Computed values

crystal  functional  remark  enthalpic barrier at 298 K from infinitely separated reactants along the singlet reaction path [kJ mol⁻¹]
gas-phase ligand exchange Ti(CH3)2Cp2 + SiH3N(CH3)2 → Ti(N(CH3)2)(CH3)Cp2 + SiH3CH3  ωB97M-V//ωB97X-D3(BJ)  not checked against measurements  160.1